Computed values

| compound | symmetry | case | theory | remark | result |
|---|---|---|---|---|---|
| rhombohedral In₅P₃As₂ | R3m | (112̄0) surface plane, 6.3-Å-thick slab | GGA-PBEsol | - | mean nearest-neighbour (NN) spacing 2.551 Å; separation of the film's two opposite outermost atomic planes 4.851 Å; separation of the closest pair of atoms 2.512 Å |
| orthorhombic Nb₂SC | Imm2 | (010) surface plane, 4.8-Å-thick slab | GGA-PBE | - | mean nearest-neighbour (NN) spacing 2.244 Å; separation of the film's two opposite outermost atomic planes 3.215 Å; separation of the closest pair of atoms 2.089 Å |
| orthorhombic RuTiO₄ | Cmmm | (010) surface plane, 10.0-Å-thick slab | GGA-PBE | - | mean nearest-neighbour (NN) spacing 1.924 Å; separation of the film's two opposite outermost atomic planes 9.212 Å; separation of the closest pair of atoms 1.824 Å |
| orthorhombic CrCoS₂Br₂ | Pmm2 | 2D sheet, 2-layer | rev-vdW-DF2 | - | mean nearest-neighbour (NN) spacing 2.347 Å; vertical height h between the lowest and highest atoms 13.50 Å; average interlayer distance d 7.971 Å |
| cubic Fe₃Si | Fm3̄m | (110) surface plane, 7.9-Å-thick slab | GGA-PBE | - | mean nearest-neighbour (NN) spacing 2.412 Å; separation of the film's two opposite outermost atomic planes 6.043 Å; separation of the closest pair of atoms 2.402 Å |
| LaVN2F2 | Imma | (110) surface, 5.3 Å film | GGA-PBEsol | - | mean nearest-neighbour (NN) spacing 1.869 Å; separation of the film's two opposite outermost atomic planes 4.830 Å; separation of the closest pair of atoms 1.630 Å |
| VMoNi4 | C2/m | (100) surface, 8.4 Å film | GGA-PBE | - | mean nearest-neighbour (NN) spacing 2.502 Å; separation of the film's two opposite outermost atomic planes 6.240 Å; separation of the closest pair of atoms 2.492 Å |
| Bi2SSe2 | R-3m | sheet, 2 layers | PBE+D3(BJ) | - | mean nearest-neighbour (NN) spacing 2.874 Å; vertical height h between the lowest and highest atoms 16.25 Å; average interlayer distance d 9.413 Å |
| orthorhombic CaF₂ | Pmc2₁ | (010) surface plane, 12.5-Å-thick slab | r²SCAN | - | mean nearest-neighbour (NN) spacing 2.247 Å; separation of the film's two opposite outermost atomic planes 11.12 Å; separation of the closest pair of atoms 2.120 Å |
| YN | - | (001) thin film, around 7 angstroms thick, outermost yttrium swapped out for gadolinium | GGA-PBEsol | - | mean nearest-neighbour (NN) spacing 2.365 Å; vertical height h between the lowest and highest atoms 4.797 Å; dNN between a substituted site and the rest of the film 2.399 Å |
| rhombohedral Mn₂SbPSe₆ | R3 | 2D sheet, 2-layer | rVV10 | - | mean nearest-neighbour (NN) spacing 2.462 Å; vertical height h between the lowest and highest atoms 10.23 Å; average interlayer distance d 6.569 Å |
| alpha-PbO2-type SnO₂ | Pbcn | (100) surface plane, 9.6-Å-thick slab | GGA-PBE | - | mean nearest-neighbour (NN) spacing 2.039 Å; separation of the film's two opposite outermost atomic planes 9.393 Å; separation of the closest pair of atoms 1.984 Å |
| MoSiC2 | R3m | (11-20) surface, 9.3 Å film | GGA-PBE | - | mean nearest-neighbour (NN) spacing 1.904 Å; separation of the film's two opposite outermost atomic planes 8.050 Å; separation of the closest pair of atoms 1.812 Å |
| trigonal AlAgS₂ | P3m1 | (112̄0) surface plane, 5.2-Å-thick slab | GGA-PBEsol | - | mean nearest-neighbour (NN) spacing 2.329 Å; separation of the film's two opposite outermost atomic planes 3.799 Å; separation of the closest pair of atoms 2.251 Å |
| orthorhombic FeNi₃ | Pmmn | (100) surface plane, 8.0-Å-thick slab | GGA-PBEsol | - | mean nearest-neighbour (NN) spacing 2.426 Å; separation of the film's two opposite outermost atomic planes 5.990 Å; separation of the closest pair of atoms 2.420 Å |
| AgSbSeTe | P3m1 | (11-20) surface, 8.5 Å film | GGA-PBE | - | mean nearest-neighbour (NN) spacing 2.710 Å; separation of the film's two opposite outermost atomic planes 7.138 Å; separation of the closest pair of atoms 2.610 Å |
| tetragonal AuIrMn₂ | P4/mmm | (110) surface plane, 5.9-Å-thick slab | GGA-PBEsol | not the ground state | mean nearest-neighbour (NN) spacing 2.632 Å; separation of the film's two opposite outermost atomic planes 4.249 Å; separation of the closest pair of atoms 2.549 Å |
| MgTiO3 | C2/m | (100) surface, 19.0 Å film | GGA-PBE | - | mean nearest-neighbour (NN) spacing 1.871 Å; separation of the film's two opposite outermost atomic planes 18.88 Å; separation of the closest pair of atoms 1.769 Å |
| Cu2GaAlO4 | P-3m1 | (11-20) surface, 7.4 Å film | GGA-PBE | - | mean nearest-neighbour (NN) spacing 1.859 Å; separation of the film's two opposite outermost atomic planes 6.167 Å; separation of the closest pair of atoms 1.780 Å |
| tetragonal CoMnV₂ | P4/mmm | (110) surface plane, 8.1-Å-thick slab | GGA-PBEsol | - | mean nearest-neighbour (NN) spacing 2.381 Å; separation of the film's two opposite outermost atomic planes 6.141 Å; separation of the closest pair of atoms 2.302 Å |
| monoclinic Bi₃SbSeTe₅ | Pm | 2D sheet, 2-layer | PBE+D3(BJ) | - | mean nearest-neighbour (NN) spacing 3.009 Å; vertical height h between the lowest and highest atoms 17.68 Å; average interlayer distance d 10.07 Å |
| CoFe | R-3m | (10-10) surface, 4.3 Å film | GGA-PBEsol | - | mean nearest-neighbour (NN) spacing 2.341 Å; separation of the film's two opposite outermost atomic planes 3.565 Å; separation of the closest pair of atoms 2.277 Å |
| monoclinic SnZrS₄ | P2/m | 2D sheet, 4-layer | PBE+D3(BJ) | - | mean nearest-neighbour (NN) spacing 2.554 Å; vertical height h between the lowest and highest atoms 20.25 Å; average interlayer distance d 5.766 Å |
| orthorhombic TlI | Cmcm | 2D sheet, 2-layer | r²SCAN+rVV10 | - | mean nearest-neighbour (NN) spacing 3.293 Å; vertical height h between the lowest and highest atoms 10.08 Å; average interlayer distance d 6.438 Å |